Simulation summary

With GGA-PBE, we obtain for wurtzite MgTe (#186) a lowest optical phonon at the zone centre (negative if imaginary) of 39.42 cm⁻¹, a mean electronic relative permittivity of 5.480, a long-wavelength refractive index (mean over directions) of 2.341 and a birefringence (extraordinary less ordinary index) of 0.026.